{"formula": "amorphous HfO2 surface bearing 6.7 OH groups per nm²", "case": "reaction ZnEt2 → ZnEt* + Et* (ZnEt2 = diethylzinc), 10 Pa gas pressure, 1.19 nm² cell", "xc": "transition-state theory on optB88-vdW//r2SCAN+rVV10", "remark": "r2SCAN+rVV10 missed its lab check on sticking probabilities; one patch of a glass that a learned potential made; the product can fall back, so it assumes a further step that takes 1 s; with estimated vibrations", "log10 of the net rate per site in s⁻¹, ignoring competing reactions (150 °C)": -7.7, "log10 of the net rate per site in s⁻¹, ignoring competing reactions (250 °C)": -9.0, "log10 of the net rate per site in s⁻¹, ignoring competing reactions (350 °C)": -9.8, "log10 of the net rate per site in s⁻¹, ignoring competing reactions (450 °C)": -10.5}